* Ga$_{3}$Al$_{3}$P$_{2}$Sb$_{4}$ in #8: WC (remark: doubtful: the gap is so narrow that the bands may be crossed or inverted) calculated band gap 0.1 eV
* PtNi$_{3}$Si$_{2}$ in #187: WC volume 12 Å³ per atom
* Ti$_{3}$Co$_{3}$GeSi$_{2}$ in #174, [0001] axis strained uniaxially by +3%: WC density of states within about 0.2 eV of the Fermi level 0.680 states/eV per atom
* rock salt barium sulfide in #225: hybrid DFT (HSE06) calculated smallest direct gap 3.263 eV, shear modulus (Hill average) 25.90 GPa, Young's modulus (Hill average) 65.00 GPa, elastic constant C11 95.59 GPa, elastic constant C12 18.42 GPa, elastic constant C44 19.74 GPa [measured: smallest direct gap = 3.94 eV (NaCl type, single crystal, 2 K, direct gap at X point)]
* LiTaTe$_{2}$ in #194: DFT-PBEsol hole mass (harmonic mean over directions) 0.904 m_e, shear modulus (Hill average) 37.25 GPa, Young's modulus (Hill average) 91.98 GPa, elastic constant C11 120.0 GPa, elastic constant C12 29.40 GPa
* Pb$_{2}$Ti$_{4}$O$_{9}$F$_{2}$ in #12, ε$_{biax}$ = +2% in the (010) plane, all other strains zero: PET-OMat-S (machine-learned potential) energy relative to the unstrained cell 6.723 meV/atom, mean in-plane stress, positive in tension 3.990 GPa
* LaScAl$_{2}$O$_{6}$ in #164, [11-20] axis strained uniaxially by +0.5%: PBE0 onset of strong absorption (10 per μm) 6.308 eV, reflectance at 589 nm 9.191 %, refractive index at 589 nm 1.870, extinction coefficient at 589 nm 0.000, refractive index at 193 nm 2.314, extinction coefficient at 193 nm 0.201
* Cd3Mg3S2Se4 in P3m1, -2% uniaxial strain along [11-20]: PET-OMAD-S (machine-learned potential) volume 26 Å³ per atom
* ReFe$_{2}$Al in #216: DFT (r2SCAN) energy of formation 0.0 eV per atom
* SrFeRhAs$_{2}$ in #22, F222 configuration: hybrid DFT (HSE06) (remark: doubtful: it includes the strain energy of another functional's geometry) energy of formation -0.5 eV per atom
* HfSi$_{4}$C$_{3}$Ge$_{2}$ in #44: rev-vdW-DF2 volume 15 Å³ per atom
* VFe$_{2}$Al in #225: DFT (LDA) (remark: without LO-TO splitting) top optical phonon 395 cm⁻¹